Simulation summary

PBEsol+DMFT at 600 K with a fixed double counting predicts that Sr2Fe2As3P (Pm, no. 6) (double counting: fixed, bands: pbesol, kelvin: 600) has a magnetic ions' share of the states at the poorer edge of the gap by DMFT, taken as 0 if there is no gap or a wide band sets it of 0.00 %.